Simulation summary

According to DFT-r2SCAN, $\mathrm{Te_{Bi}}$ (site 2 of 2) in Bi6 La1 Y5 [C2/m] (1/18 substitution) has a substitution energy of -1.19 eV.